Calculations on Ti2HgI2Br2 (space group C2/m) with HISS yield a theoretical smallest direct gap of 0.397 eV. With HSEsol+SOC, we obtain for molybdenum monoarsenide (space group P-6m2) (-3% uniaxial strain along [0001]) a density of states within about 0.2 eV of the Fermi level of 0.385 states/eV per atom and a mean Fermi velocity of 6.146 10⁵ m/s.